| Crystal | Case | Functional | Distance between the silver solute and its closest rhodium neighbor [Å] | Bader charge on the Ag solute atom [e] | Site volume of the Ag solute from Voronoi tessellation [Å³] |
|---|---|---|---|---|---|
| Ag-doped Rh Σ5 (210)[001] symmetric tilt grain boundary (fcc) | preferred segregation site, areal solute density 1/0.81 nm⁻² | r²SCAN | 2.82 | 0.07 | 16.9 |